According to LAK on r2SCAN geometries, the 81 O atoms in non-crystalline In-Zn oxide of metal composition In:Zn = 1:3 (defect-free, quenched sample 6) (remark: such values missed their lab check; a learned potential made the glass) has a mean size of the quadrupole coupling C_Q of ¹⁷O (over all) of 2.38 MHz, a mean size of the quadrupole coupling C_Q of ¹⁷O (over the 10 bonded to 3 metals) of 3.42 MHz and a mean size of the quadrupole coupling C_Q of ¹⁷O (over the 71 bonded to 4 metals) of 2.24 MHz. At the r2SCAN with semicore states level, the 90 O atoms in In-Ga-Zn oxide (amorphous, 5:1:6 metal atomic ratio) (defect-free, quenched sample 5) (remark: such values missed their lab check; a learned potential made the glass) shows a mean size of the quadrupole coupling C_Q of ¹⁷O (over all) of 3.05 MHz, a mean size of the quadrupole coupling C_Q of ¹⁷O (over the 24 bonded to 3 metals) of 4.44 MHz and a mean size of the quadrupole coupling C_Q of ¹⁷O (over the 66 bonded to 4 metals) of 2.55 MHz. According to LAK on r2SCAN geometries, In-Ga-Zn oxide (amorphous, 1:3:6 metal atomic ratio) (defect-free) (remark: such values missed their lab check; a learned potential made the glass) has a mean size of the quadrupole coupling C_Q of ¹⁷O (mean over 8 quenched samples) of 3.37 MHz, a mean size of the quadrupole coupling C_Q of ¹⁷O (lowest of 8 quenched samples) of 3.07 MHz, a mean size of the quadrupole coupling C_Q of ¹⁷O (highest of 8 quenched samples) of 3.59 MHz, a scatter (1σ) of the mean size of the quadrupole coupling C_Q of ¹⁷O (over 8 quenched samples) of 0.18 MHz, a mean size of the quadrupole coupling C_Q of ⁶⁷Zn (mean over 8 quenched samples) of 22.7 MHz and a mean size of the quadrupole coupling C_Q of ⁶⁷Zn (lowest of 8 quenched samples) of 20.9 MHz.